Simulation summary

formula & system & method & remark & initial-state indium 1s core-electron binding energy minus its mean value in the film without defects [eV] & initial-state In 1s core-level shift (CLS) from the same atom's binding energy in the pristine structure [eV] \\
\hline
amorphous In-Ga-Zn-O (In:Ga:Zn = 1:1:2) & In atom (bonded to 5 O; to 6 O without the defect; 2.36 Å from the defect) at an O vacancy (charge +2; the missing O was bonded to 2 In and 2 Zn; nearest metals Zn at 2.3 Å, In at 2.3 Å, In at 2.4 Å, Zn at 2.9 Å and Zn at 3.2 Å) & r2SCAN & not checked against measurements; a learned potential made the glass; includes a lasting rearrangement of the glass; without the cell's charged background, about 0.2 eV higher per unit of positive charge; with the core hole its sign may differ & 0.14 & 0.72 \\
amorphous indium-gallium oxide (1:2 In:Ga) & In atom (bonded to 6 O; 3.87 Å from the defect) at an O vacancy (charge 0; the missing O was bonded to 1 In and 3 Ga; nearest metals Ga at 1.6 Å, Ga at 1.7 Å, Ga at 2.3 Å, In at 2.7 Å and Ga at 3.2 Å) & r2SCAN & not checked against measurements; a learned potential made the glass; with the core hole its sign may differ & -0.39 & 0.00 \\
amorphous In-Zn oxide (In:Zn = 5:1) & In atom (neighbours O at 2.09, 2.10, 2.14, 2.18 and 2.24 Å; nearest metal In at 3.17 Å; 2.1 Å from the defect) at an O vacancy (charge +2; the missing O was bonded to 4 In; nearest metals In at 2.1 Å, In at 2.4 Å, In at 2.6 Å, In at 3.1 Å and In at 3.1 Å) & r2SCAN & not checked against measurements; a learned potential made the glass; without the cell's charged background, about 0.2 eV higher per unit of positive charge; with the core hole its sign may differ & 0.59 & 0.34 \\
amorphous In-Ga-Zn oxide (In:Ga:Zn = 4:1:1) & In atom (neighbours O at 2.02, 2.04, 2.16 and 2.38 Å; H at 1.78 Å; nearest metal Zn at 3.11 Å; 1.78 Å from the defect) at an O vacancy holding two H (charge 0; as two H on metals; the missing O was bonded to 3 In; nearest metals In at 2.1 Å, In at 2.2 Å, In at 2.2 Å, In at 3.0 Å and In at 3.4 Å) & r2SCAN & not checked against measurements; a learned potential made the glass; with the core hole its sign may differ & 0.07 & 0.21 \\